First-principles data

crystal & system & functional & remark & calculated band gap (counting any defect levels) [eV] \\
\hline
m-ZrO2 (space group P21/c) with substitutional Sc at 3.12% of cation sites and H at 1.56% of anion sites & stress-free, one quasi-random Zr31ScO63H cell & HSE06 on r2SCAN+rVV10 geometries & not checked against measurements & 5.25 \\